HSE06 run on PrBi (praseodymium bismuthide) (space group Fm-3m, cubic), electron transport finished: S (300 K, doping 1e+18 cm⁻³) = -4 μV/K, S (300 K, doping 1e+19 cm⁻³) = -4 μV/K, S (300 K, doping 1e+20 cm⁻³) = -4 μV/K, S (300 K, doping 1e+21 cm⁻³) = -9 μV/K